Simulation summary

TaNb₂Mo₄ in R3m by PET-OMAD-S (machine-learned potential) → heat of formation 0.3 eV atom⁻¹
Rb3NaS2 in P-4m2, on the lattice of Cs3NaS2 by PBEsol0 → calculated band gap 3.1 eV
ordered Ta₀.₅Nb₀.₅S₂ in P2/m by r2SCAN+rVV10 → density of states N(E) averaged over approximately EF ± 0.2 eV 0.536 states/eV per atom
Ni5CuP in P4/mmm by HSE06 (remark: doubtful: it includes the strain energy of another functional's geometry) → heat of formation -0.2 eV atom⁻¹